Simulation summary

PtAu (space group R-3m, #166) was studied in MACE-MPA-0 (machine-learned potential), where its heat of formation equals 0.0 eV per atom.
Within r2SCAN, CuBiPCl (space group Pmn21, #31) (remark: doubtful: it includes the strain energy of another functional's geometry) is found to have a heat of formation of -0.3 eV per atom.
hexagonal Ta5Si3 (space group P63/mcm, #193) was studied in r2SCAN (remark: doubtful: it includes the strain energy of another functional's geometry), where its heat of formation equals -0.5 eV per atom. Measurements on Ta5Si3 (I4/mcm) find a formation enthalpy of -335 kJ/mol (298 K).
Within TPSS, InGa3AlPAs4 (space group Cm) (remark: doubtful: it includes the strain energy of another functional's geometry) is found to have a heat of formation of -0.3 eV per atom.
HfWGa6 (space group C2/m, #12) was studied in LDA (remark: doubtful: it includes the strain energy of another functional's geometry), where its heat of formation equals -0.2 eV per atom.
Within SevenNet-l3i5 (machine-learned potential), an ultrathin sheet of Sb2Se3 is found to have a heat of formation of -0.3 eV per atom.
Within SevenNet-l3i5 (machine-learned potential), La3TiAl2O9 (space group P4/mmm, #123) is found to have a heat of formation of -3.3 eV per atom.
Within MACE-MPA-0 (machine-learned potential), ordered Sc0.75In0.25N (space group Pm-3m, #221) is found to have a heat of formation of -1.4 eV per atom.
TaVIr2 (space group P4/mmm, #123) was studied in PBE, where its heat of formation equals -0.5 eV per atom.
AgNaBr2 (space group R-3m, #166) was studied in PBE (remark: doubtful: it includes the strain energy of another functional's geometry), where its heat of formation equals -1.0 eV per atom.
Within PBE, ordered GaAs0.25Sb0.75 (space group Cmmm, #65) is found to have a heat of formation of 0.1 eV per atom.
MnCoPt2Ni4 (space group Pmm2, #25) was studied in PBE, where its heat of formation equals -0.1 eV per atom.
ZnWO3 (space group R-3c, #167) was studied in PBE, where its heat of formation equals -1.5 eV per atom.
RhCo2Ni (space group Pmm2, #25) was studied in PET-OMat-S (machine-learned potential), where its heat of formation equals 0.0 eV per atom.
K2AgF4 (space group C2/m, #12) was studied in PET-MAD-S 1.6 (machine-learned potential), where its heat of formation equals -2.3 eV per atom.
YSc2In2N5 (space group R3m, #160) was studied in revPBE (remark: doubtful: it includes the strain energy of another functional's geometry), where its heat of formation equals -1.0 eV per atom.
ordered Sc0.5Ga0.25Al0.25N (space group Imm2, #44) was studied in PET-OMat-S (machine-learned potential), where its heat of formation equals -1.2 eV per atom.
Ba3GeTe4 (space group Pm-3m) was studied in PBEsol, where its heat of formation equals -1.2 eV per atom.
Within r2SCAN, PtPdNi2Si4 (space group Pm, #6) (remark: doubtful: it includes the strain energy of another functional's geometry) is found to have a heat of formation of -0.5 eV per atom.
WTa3Se5Te3 (space group P3m1, #156) was studied in PBE (remark: doubtful: it includes the strain energy of another functional's geometry), where its heat of formation equals -0.5 eV per atom.
SrPd5 (space group P6/mmm) was studied in PET-OMAD-S (machine-learned potential), where its heat of formation equals -0.3 eV per atom.
ordered Hg0.5Zn0.5Se0.25S0.25Te0.5 (space group P3m1, #156) was studied in PBE, where its heat of formation equals -0.4 eV per atom.
Within PBE+U, Dy6Gd4Si17 (space group Imm2, #44) is found to have a heat of formation of -0.7 eV per atom.
Ni2HgSn (space group P-3m1, #164) was studied in PBE, where its heat of formation equals 0.0 eV per atom.
Sr4As2O (space group I4/mmm, #139) was studied in LDA, where its heat of formation equals -1.9 eV per atom.
NbSbBr (space group P-6m2, #187) was studied in PBE (remark: doubtful: it includes the strain energy of another functional's geometry), where its heat of formation equals -0.3 eV per atom.
Within PBEsol, GaAl3As3Bi (space group R3m) is found to have a heat of formation of -0.2 eV per atom.
Within r2SCAN, CdSnS2 (space group P4/nmm, #129) (remark: doubtful: it includes the strain energy of another functional's geometry) is found to have a heat of formation of -0.3 eV per atom.
Sr3BPO3 (space group P63/mmc, #194) was studied in PBE, where its heat of formation equals -2.3 eV per atom.
Within PBE+D3(BJ), In3Cu5O4 (space group Cm, #8) (remark: doubtful: it includes the strain energy of another functional's geometry) is found to have a heat of formation of -0.4 eV per atom.
Sr2HfNbO6 (space group P4/mmm, #123) was studied in r2SCAN, where its heat of formation equals -3.3 eV per atom.
Within r2SCAN, Y2Sc5AlN8 (space group P4/mmm) is found to have a heat of formation of -1.9 eV per atom.